{"compound": "step O3* → O2* + O* on TMM-precovered Ru(10-15) (2.2 TMM/nm²)", "system": "1.35 nm² cell, tmm: trimethylenemethane", "method": "harmonic transition-state theory on optB88-vdW//rev-vdW-DF2", "remark": "the same calculation in rev-vdW-DF2 missed its lab check on clean surfaces' barriers; an adsorbed state may be short-lived; it may split as it lands; the layer has a lower arrangement that the search missed; the layer rearranges into a higher form than its reference, and a lower one may exist; the search may have missed a lower arrangement of the layer; the barrier may be far too high, as the top wasn't joined to the reactant; no saddle, as the path falls straight to the products; further bonds break past the saddle", "log10 of the forward rate constant in s⁻¹ at 200 °C": 4.1, "log10 of the forward rate constant in s⁻¹ at 300 °C": 5.6, "log10 of the forward rate constant in s⁻¹ at 400 °C": 6.7}
{"compound": "amorphous indium gallium zinc oxide with an atomic ratio of In:Ga:Zn = 3:1:1", "system": "O atom (neighbours Ga at 1.83 Å (which has 4 O), In at 2.09 Å (6 O), In at 2.27 Å (6 O); 2.55 Å from the defect) at an O vacancy with one H 2.1 Å away (charge -1; as H on metal; the missing O was bonded to 1 In and 3 Zn; the metals nearest to the vacant site are Zn at 1.6 Å, Zn at 1.9 Å, In at 2.0 Å, Zn at 2.7 Å and Zn at 3.3 Å)", "method": "r²SCAN ΔSCF", "remark": "not checked against measurements; a learned potential made the glass; it may ionize in a larger cell; metals trap two of the electrons, and in HSE06 such forms are almost never as stable as charge +1; without the cell's charged background, about 0.2 eV higher per unit of positive charge", "core-electron binding energy shift ΔCEBE of O 1s from the O mean in the defect-free film [eV]": -0.30}
{"compound": "the transition state of the gas-phase protolysis BBr2NH2 + NH3 → BBr(NH2)2 + HBr", "system": "singlet path", "method": "ωB97X-D3(BJ)", "B-Br distance (breaking bond) [Å]": 2.83, "Mayer bond index of the breaking B···Br bond": 0.39, "H-N distance (breaking bond) [Å]": 1.08, "Mayer bond index of the breaking H···N bond": 0.74, "forming B–N bond length [Å]": 1.55, "Mayer bond order of the incipient B···N bond": 0.98}
{"compound": "hydroxylated m-HfO2(-111) with 2.3 terminal and 2.3 bridging OH groups per nm²", "system": "band of the Mo-Cl stretch of Cl bonded to Mo (mixed with the Hf-O stretch of O bonded to Hf and Mo; one mode per cell) at the reacting site before the step O-MoO2Cl* + H2O → O-MoO2(OH)* + HCl (earlier: MoO2Cl2 binds at O-H and loses Cl as HCl), 1.3 nm² cell", "method": "r²SCAN+rVV10", "remark": "such values missed their lab check in r2SCAN+rVV10", "band position (harmonic approximation) [cm-1]": 410}
{"compound": "GaN", "space_group": "F-43m", "system": "in tension along [100], other stresses relaxed", "method": "DFT-r2SCAN", "stored elastic energy at 30% elongation [meV atom⁻¹]": 665.7, "stored elastic energy at 32.5% elongation [meV atom⁻¹]": 775.2}
{"compound": "intermediate in the aqueous cleavage of the Si-N bond of Si(NH2)3-NH2 (a cluster model of silicon nitride) by water", "system": "no further explicit waters, etchant at 1 mol/L, associative path; at this point: adduct", "method": "ωB97M-V/SMD//B3LYP-D4", "WBI(Si–N_leaving)": 0.33, "IAO atomic charge at the Si centre [e]": 1.72, "leaving N atom charge (IAO) [e]": -0.77, "Si–O Wiberg index for the newly created bond": 0.59}
{"compound": "isolated Co adatom on clean m-WO3(001)", "system": "unreacted with the surface", "method": "r²SCAN+rVV10", "remark": "this method missed its lab check; may include a change of the surface itself; an atom lies within the surface", "single-atom adsorption strength relative to the gas-phase atom (higher = more strongly bound) [eV]": 4.23}
{"compound": "clean GaAs(110)", "system": "reaction PH3(g) → PH2* + H* (dissociative adsorption; PH2 goes to the In atom and H to the As atom) at two bonded surface atoms (bare In and bare As), 1.35 nm² cell", "method": "rev-vdW-DF2//r²SCAN+rVV10", "remark": "r2SCAN+rVV10 missed its lab check on barriers; the adsorbed state is at another site", "activation energy from the adsorbed state [eV]": 1.47}
{"compound": "a-In-Ga-O (cation ratio In:Ga = 1:2)", "system": "O atom (neighbours Ga at 1.79 Å (which has 4 O), Ga at 1.83 Å (4 O), In at 2.08 Å (5 O)), defect-free, quenched sample 7, 1 eV broadening, energy scale calibrated to ZnO's measured peak", "method": "LAK with a full core hole on r²SCAN geometries", "remark": "not checked against measurements; a learned potential made the glass", "oxygen K-edge photoabsorption cross section at peak 1 of 3 [Mb]": 1.14, "X-ray absorption cross-section σ at the 2nd of 3 O K-edge peaks [Mb]": 0.87, "absolute height of the 3rd of 3 oxygen K-edge absorption peaks [Mb]": 0.41}
{"compound": "adsorbed OH on Mo(321) with preadsorbed Cl at 7.2 atoms/nm²", "system": "1.11 nm² cell", "method": "rev-vdW-DF2", "d_min(O–Mo), adsorbate O to surface Mo [Å]": 2.06, "r(O–H) within the adsorbate [Å]": 0.98}
{"compound": "bare rutile SnO2(110)", "system": "ordered monolayer of the thiol C12H10S (R-SH → RS* + H*, R = biphenyl-4-yl, H* on a surface anion), 2.33 molecules per nm², 1 per cell", "method": "rev-vdW-DF2", "remark": "not checked against measurements; sensitive to the slab's thickness", "reaction energy per molecule relative to the uncoated surface and gas-phase molecules (negative = favorable) [eV]": -2.62, "reaction energy per unit area relative to the uncoated surface and gas-phase molecules (negative = favorable) [eV/nm²]": -6.1}
{"compound": "amorphous Al2O3 on amorphous SiO2", "system": "Si atom (bonded to 4 O at 1.59 to 1.83 Å; 2.3 Å from the defect's centre; 2.2 Å into the amorphous SiO2 from the interface) at an O vacancy (charge +2; 3.1 Å into the amorphous SiO2 from the interface) in a stack", "method": "PBEsol ΔSCF on HSE06 geometries", "remark": "atoms' shifts narrowly missed their lab check; one small model of the interface; atoms move off their sites; the frozen core made Si's shifts 12% too large in test molecules; not converged with the cell's size", "E_B(Si 2p, with defect) − E_B(Si 2p, same atom without defect) [eV]": 1.71, "initial-state contribution to the Si 2p core-level shift relative to the same atom without the defect [eV]": 1.75}
{"compound": "product complex (PC) for the ligand exchange VOCl3(g) + AlI3(g) → VOCl2I(g) + AlClI2(g)", "system": "singlet", "method": "PW6B95-D3(BJ)//ωB97X-D3(BJ)", "remark": "not checked against measurements", "ΔH_298 with respect to the isolated reactants [kJ/mol]": -86.2}
{"compound": "β-Si3N4(0001) surface with 6.0 NH2/nm² and 6.0 NH/nm²", "system": "reaction N-ZrCl3* + NH3 + NH3 → N-ZrCl2(NH2)* + NH3·HCl (co-reactant's ligand exchange; following N-H* + ZrCl4 → N-ZrCl3* + HCl; the grafted Zr is bonded to one N and three NH2 of the surface), 1.50 nm² cell", "method": "transition-state theory on HSE06-D3(BJ)//r²SCAN+rVV10", "remark": "r2SCAN+rVV10 missed its lab check on barriers; the products lie above the transition state", "log10 of the rate constant in s⁻¹ from the adsorbed state at 100 °C": 1.1, "log10 of the rate constant in s⁻¹ from the adsorbed state at 200 °C": 3.0, "log10 of the rate constant in s⁻¹ from the adsorbed state at 300 °C": 4.2, "log10 of the rate constant in s⁻¹ from the adsorbed state at 400 °C": 5.1}
{"compound": "trimolybdenum silicide", "space_group": "Pm-3n", "system": "potassium atom occupying a silicon lattice site", "method": "RPBE on r²SCAN geometries", "remark": "not checked against measurements", "solution energy of K relative to bulk K and bulk Si [eV]": 9.03}
{"compound": "beta-Ga2O3", "space_group": "C2/m", "system": "Pd on Ga's site, octahedral Ga site, charge +1", "method": "r²SCAN + T-matrix", "remark": "not checked against measurements; the defect's scattering is probably a little low; a charged defect's resonance can depend on the cell's size", "minimum resonant phonon-scattering frequency, sharp or broad, from the phase shifts δ(ω) [THz]": 5.9}